First-principles data

r²SCAN+rVV10 run on polar orthorhombic (Pca21) Hf0.5Zr0.5O2 with Ca on 3.12% of the cation sites and compensating vacancies on 1.56% of the O sites, epitaxially strained to the (001) plane of the polar phase at -1% biaxial strain, in its own lowest-energy orientation, single Zr16Hf15CaO63 SQS (remark: not checked against measurements) finished: shortest edge of the pseudocubic cell = 4.994 Å, middle edge of the pseudocubic cell = 5.117 Å, longest edge of the pseudocubic cell = 5.200 Å
ωB97M-V//r²SCAN+rVV10 run on bare monoclinic HfO2(-111), reaction Hf* + 4 CH3SH(g) → Hf vacancy holding 4 H + Hf(SCH3)4(g) at a top Hf atom (originally bonded to 6 O), 1.31 nm² cell (remark: r2SCAN+rVV10 missed its lab check on which materials etch; the last uptake includes an O atom's return to its site) finished: overall reaction energy per atom removed = 1.49 eV
HISS run on interstitial O in amorphous In-Ga-Zn-O with an In:Ga:Zn atomic ratio of 1:1:2, EF − E_CBM = 0, Δμ = 0 with respect to ½O2 (remark: a learned potential made the glass; not checked against measurements, and a related check on crystals missed) finished: standard deviation over sites of the formation energy (charge 0) = 0.22 eV, standard deviation over sites of the formation energy (charge -2) = 0.49 eV
PBEsol on r²SCAN+rVV10 geometries run on Al in place of Hf at the 180° domain wall on (100) in polar orthorhombic (Pca21) Hf0.5Zr0.5O2, with the tetragonal pattern kept and the polar layers in register, cations ordered in planes that alternate along c, charge -1, defect at (0, 0, 0) of the non-polar parent's cell, one defect per 51 Å² of wall (remark: not checked against measurements; the two domains differ here, though by symmetry they shouldn't; uncorrected for its images' field, which can attract the wall) finished: size of its energy difference between the two domains = 0.030 eV
r²SCAN+rVV10 run on amorphous InGaZnO4 with 6.9 OH per nm², reaction O-ZrCl3* + H2O → O-ZrCl2(OH)* + HCl (co-reactant's ligand exchange; following O-H* + ZrCl4 → O-ZrCl3* + HCl; the grafted Zr is bonded to one O and one OH of the surface), 1.16 nm² cell (remark: this method missed its lab check on barriers; a higher saddle may lie on the way; one patch of a glass that a learned potential made; other bonds change too; the reference surface relaxed to a lower form) finished: activation barrier (from the adsorbed state) = 1.14 eV, transition-state energy (relative to the separated reactants) = 0.22 eV, reverse barrier (from the adsorbed products) = 0.10 eV, overall barrier (largest rise from any state to a later one, desorption included) = 1.42 eV
harmonic transition-state theory on r²SCAN+rVV10//rev-vdW-DF2 run on decomposition of surface-bound CF3C(O)CC(O)CF2O to surface-bound CF3C(O)CC(O)CFO and fluorine adatom on Cu(111) (remark: the same calculation in rev-vdW-DF2 missed its lab check on barriers) finished: log10 of the forward rate constant in s⁻¹ (200 °C) = 10.5, log10 of the forward rate constant in s⁻¹ (300 °C) = 10.9, log10 of the forward rate constant in s⁻¹ (400 °C) = 11.2, log10 of the backward rate constant in s⁻¹ (300 °C, per site at unit coverages) = 5.5
r²SCAN+rVV10 run on lutetium-doped wurtzite Ga0.75Sc0.25N (12.5% of cation sites), unstressed single-domain crystal, disorder represented by a single Ga30Sc12Lu6N48 quasirandom cell finished: clamped-ion piezoelectric constant e33 = -0.81 C/m², internal-strain part of the piezoelectric constant e33 = 3.04 C/m², clamped-ion elastic constant C33 = 345 GPa
DD-r²SCAN run on alpha-Al2O3 (space group R-3c), N on O's site, in its lowest form at each charge (remark: not checked against measurements) finished: lowest principal value of the elastic dipole (positive if it expands the crystal) (charge -1, Fermi level at the valence band top) = -0.3 eV, middle principal value of the elastic dipole (positive if it expands the crystal) (charge -1, Fermi level at the valence band top) = 7.9 eV, highest principal value of the elastic dipole (positive if it expands the crystal) (charge -1, Fermi level at the valence band top) = 9.8 eV
ωB97M-V/SMD//B3LYP-D4 run on the first intermediate in the aqueous cleavage of the V-O bond of VO(OH)2-OVO(OH)2 (a cluster model of V2O5) by HF with H3O⁺, 3 further explicit waters, etchant at 1 mol/L, its parts already together, a path on which the metal first binds the new group; at this point: with the bond whole and a new group other than water on the metal finished: V-O Wiberg bond order (bond to the leaving group) = 0.77, intrinsic atomic orbital charge on the central V = 1.51 e, intrinsic atomic orbital charge on the leaving O = -0.74 e, V-F Wiberg bond order (new bond) = 0.68
BEEF-vdW on rescaled rev-vdW-DF2 geometries run on Al-terminated Al3Ti(110) with one Ti atom 4.0 Å below the surface replaced by As, As displaced from the lattice site after relaxation (remark: the same calculation in rev-vdW-DF2 missed its lab check on pure metals) finished: substitution energy (As taken from gaseous AsH3 minus 3/2 H2, Ti returned to solid Ti) = 1.22 eV
r²SCAN molecular dynamics run on pristine W(110), one impact of a neutral 5 eV F atom, launched straight down at a 0 K slab, toward a spot 0.1 Å from the highest W atom, on a line 0.10 Å from a top W and 1.48 Å from another W 2.1 Å below the top, depths counted down from the highest host atom, negative values lying above it (remark: one trajectory, not a mean) finished: distance from the projectile to its nearest atom (at 1.1 fs) = 3.11 Å, distance from the projectile to its nearest atom (at 8.3 fs) = 2.47 Å, distance from the projectile to its nearest atom (at 14.9 fs) = 1.83 Å, distance from the projectile to its nearest atom (at 21.4 fs) = 1.38 Å, distance from the projectile to its nearest atom (at 26.1 fs) = 1.64 Å, distance from the projectile to its nearest atom (at 33.5 fs) = 2.37 Å
LAK on r²SCAN geometries run on a-In–Ga–Zn–O with cation ratio In:Ga:Zn = 10:1:1, In atom (neighbours O at 2.04, 2.11, 2.14, 2.19 and 2.19 Å; nearest metal In at 3.11 Å; 2.82 Å from the defect) at interstitial H (charge 0; as H on metal; nearest metals Zn at 1.7 Å, In at 2.2 Å, In at 2.8 Å, In at 3.0 Å and Ga at 3.2 Å) (remark: a learned potential made the glass; the structure isn't a minimum in HSE06; the isotropic part lacks core polarization; this form is never the stable one in HSE06) finished: isotropic ¹¹⁵In hyperfine coupling = -43.0 MHz, principal ¹¹⁵In hyperfine value (smallest in size) = -41.7 MHz, principal ¹¹⁵In hyperfine value (middle in size) = -42.7 MHz, principal ¹¹⁵In hyperfine value (largest in size) = -44.6 MHz
optB88-vdW//rev-vdW-DF2 run on H2 adsorbed on N/Ti-terminated TiN(100) (remark: the same calculation in rev-vdW-DF2 missed its lab check on binding energies) finished: harmonic free energy of adsorption at 10 Pa (200 °C) = 0.78 eV, harmonic free energy of adsorption at 10 Pa (300 °C) = 0.95 eV, harmonic free energy of adsorption at 10 Pa (400 °C) = 1.13 eV
PBE0-D3(BJ)//ωB97X-D3(BJ) run on gas-phase dissociative ionization e⁻ + Ta(tBu)Cl4 → Ta(tBu)Cl3 + Cl⁺ + 2 e⁻ (remark: not checked against measurements) finished: thermochemical threshold energy at 0 K = 16.65 eV
ωB97M-V//ωB97X-D3(BJ) run on gas-phase ion-pair formation e⁻ + Al(vinyl)2 → Al(vinyl)⁺ + C2H3⁻ + e⁻ (remark: not checked against measurements) finished: thermochemical threshold energy at 0 K = 9.21 eV
LAK on r²SCAN geometries run on a-In–Ga–Zn–O with cation ratio In:Ga:Zn = 1:4:1, O atom (neighbours Ga at 1.98 Å (which has 5 O), In at 2.10 Å (5 O), Ga at 2.13 Å (4 O), In at 2.15 Å (6 O); 2.5 Å from the defect) at an O vacancy holding two H (charge +1; as H2; the missing O was bonded to 1 In and 2 Ga; nearest metals Ga at 2.1 Å, In at 2.5 Å, Ga at 2.6 Å, Ga at 2.9 Å and Ga at 3.4 Å) (remark: a learned potential made the glass; this form is never the stable one in HSE06) finished: net s spin on the atom (in its PAW sphere) = 0.003 electrons, net p spin on the atom (in its PAW sphere) = 0.032 electrons
HSE06 run on C (space group Fd-3m), Cl on C's site, charge 0, spin 3/2, about C2v symmetry, nucleus: C with 4 C at 1.52 to 1.55 Å, 4.58 Å from the atom with the most spin, mean of 2 alike (remark: the ground state is unsure) finished: principal ¹³C hyperfine value (smallest in size) = 9.91 MHz, principal ¹³C hyperfine value (middle in size) = 9.96 MHz, principal ¹³C hyperfine value (largest in size) = 12.7 MHz, core-polarization part of the isotropic ¹³C hyperfine coupling = -0.54 MHz
r²SCAN+rVV10 run on bare rutile TiO2(110) (remark: a thin slab's edges, which may be those of its other face) finished: conduction band minimum relative to the vacuum level = -5.30 eV
r2SCAN run on Mg-Ta co-doped wurtzite AlN with 16.7% Mg and 8.33% Ta on the cation sites, (0001) thin film, -3% epitaxial strain, one Al36Mg8Ta4N48 SQS supercell, lowest unconstrained path found for ferroelectric switching of 48 f.u. (remark: not checked against measurements) finished: switching barrier = 89.0 meV per formula unit
PBE0-D3(BJ)/SMD//B3LYP-D4 run on the aqueous cleavage of the Si-Si bond of SiH(OH)-SiH2 in the ring SiH(OH)(SiH2)3 (a cluster model of amorphous silicon) by water, 3 further explicit waters, in pure water, direct path with no adduct (remark: this method missed its lab check; the change with temperature is unreliable) finished: log10 of the Eyring rate per bond in s⁻¹ (80 °C, in pure water) = 2.0, log10 of the Eyring rate per bond in s⁻¹ (160 °C, in pure water) = 2.5
RPBE run on diffusion of the Ru vacancy along the Σ5 (310)[001] symmetric tilt grain boundary in CsCl-type RuAl (remark: not checked against measurements) finished: migration barrier (along [001]) = 0.85 eV, migration barrier (along [1-30]) = 3.13 eV, migration barrier in the easiest direction minus the bulk's = -1.12 eV, migration barrier in the easiest direction minus the bulk's, plus the segregation energy = -1.96 eV
r2SCAN run on manganese at the coincidence boundary joining the (110) planes of molybdenum and body-centred cubic tantalum, substituting on the most compressed Mo site, one solute atom per 0.63 nm², matched at 9:8 surface cells, rotated by 19.5°, Ta strained by 1.1% and 1.1% (remark: not checked against measurements; an idealized interface, with no sites tried inside the Ta; an atom of the conductor has entered the other material) finished: segregation energy from a substitutional site in bulk Mo (negative if bound) = 0.20 eV
rev-vdW-DF2 run on adsorbed cyclo-CH(SiCl3)CHCHCHCH on hexagonal MoSi2(10-11) with Si termination finished: shortest bond from adsorbate C to surface Si = 1.94 Å, longest Cl-Si bond length within the adsorbate = 2.06 Å, Si-C bond length within the adsorbate = 1.87 Å, longest C-C bond length within the adsorbate = 1.56 Å
optB88-vdW//r²SCAN+rVV10 run on disordered RuO2 on Ru(0001) with an OH density of 3.8 nm⁻² (ruthenium native-oxide model), reaction O-H* + Hf(NMe2)4 → O-Hf(NMe2)3* + HNMe2 (Hf(NMe2)4 = tetrakis(dimethylamido)hafnium) at a full inhibitor layer of (dimethylamino)trimethylsilane (bound by SiMe3(NMe2) + H* → SiC3H9* + C2H7N; 2.5 per nm²), lateral cell area: 1.57 nm² (remark: not checked against measurements; a surface atom is drawn up, over an unknown barrier; its electronic state is in doubt; one patch of a glass that a learned potential made) finished: reaction energy (from the separated reactants to the adsorbed products) = -1.07 eV
r²SCAN+rVV10 run on 180° ferroelectric domain wall on (110) in tetragonal PbTiO3, with a and b clamped to SrTiO3 (remark: this method missed its lab check) finished: wall width 2ξ of a tanh profile = 2.9 Å
r2SCAN run on tetragonal TlCu6S4 (space group I4/mmm), relaxed using the r2SCAN functional finished: mean Fermi velocity = 2.57 ×10⁵ m/s
transition-state theory on r²SCAN+rVV10 run on bare Ru(0001), HfCl4 adsorbed on a full inhibitor layer of butanoic acid (bound by nPrCOOH → C4H7O2* + ½ H2; 6.3 per nm²), 1.57 nm² cell, gas at 10 Pa (remark: not checked against measurements; with estimated vibrations) finished: log10 of the equilibrium fractional coverage by the intact molecule, ignoring reactions (250 °C) = -10.1
PBEsol run on wurtzite AlN with In on 16.7% of the cation sites, (0001) film at +3% biaxial strain, one quasi-random Al40In8N48 cell (remark: not checked against measurements) finished: static permittivity perpendicular to c (at fixed strain) = 9.64, static permittivity along c (at fixed strain) = 11.24
r²SCAN+rVV10 run on an adatom of O on free-standing monolayer WS2 (2H) under 2% biaxial tension finished: most stable charge with Fermi level in mid gap = 0.00 e
LDA run on Ge-substituted Hf0.5Zr0.5O2 (monoclinic, P21/c) with a Ge cation fraction of 6.25%, epitaxially strained to the (001) plane of the polar phase at +1% biaxial strain, in its own lowest-energy orientation, single Hf15Zr15Ge2O64 SQS (remark: not checked against measurements) finished: mean static permittivity (at fixed strain) = 18.2, static permittivity normal to the film (at fixed strain, with its long axis in the film's plane and its twofold axis in the film's plane) = 21.1, mean optical permittivity = 5.10, lowest principal static permittivity (at fixed strain) = 15.3, middle principal static permittivity (at fixed strain) = 18.1, highest principal static permittivity (at fixed strain) = 21.1
r²SCAN+rVV10 on rev-vdW-DF2 geometries run on bare (-111)-oriented monoclinic ZrO2 surface, ordered monolayer of the phosphonic acid C11H25O3P (R-PO(OH)2 → RPO3H* + H*, R = undecyl, H* on a surface anion), Γ = 4.51 molecules nm⁻², 2/cell (remark: not checked against measurements; a proton has passed between the heads, so the equation gives their average form) finished: reaction energy per molecule (from the uncoated surface and the gas, negative if favourable) = -3.62 eV
r²SCAN+rVV10 run on surface-fluorinated wurtzite ZnO(10-10), θ(F) = 11.9 nm⁻², ligand transfer F* + AlCl(CH3)2 → CH3* + AlFCl(CH3), which hands CH3 to a top Zn atom (originally bonded to 4 F and 1 O), lateral cell area of 1.34 nm² (remark: not checked against measurements; the surface is metastable, as it has a lower form) finished: adsorption energy before reaction (negative if bound) = -2.04 eV, reaction energy (from the separated reactants to the separated products) = -0.37 eV, reaction energy (from the separated reactants to the adsorbed products, before desorption) = -2.39 eV, desorption energy of the gaseous product = 2.01 eV, reaction energy (from the separated reactants to the separated products, in the surface's lowest form found) = -0.55 eV